First-principles data

formula  system  theory  remark  ⁷⁵As isotropic hyperfine coupling constant a<sub>iso</sub> [MHz]  b(⁷⁵As) (anisotropic hf term, A∥ = a + 2b) [MHz]
GaAs  gold-for-gallium substitution, charge 0, spin 1, about C3v symmetry, nucleus: As with 3 Ga at 2.42 to 2.43 Å and 1 Au at 2.47 Å, 2.47 Å from the atom with the most spin  PBEsol on HSE06 geometries  the ground state is unsure; sensitive to the k-mesh; rough, as it's sensitive to the k-mesh; the isotropic part lacks core polarization; in a test radical the isotropic part was over 25% off the all-electron value  -10.4  -4.27